{"compound": "ordered Zr0.25Ti0.75N", "space_group": "Cmmm", "method": "r²SCAN", "L* (CIELAB colour)": 89, "a* (CIELAB colour)": -6, "b*": 49, "C* value in CIELAB color space": 49}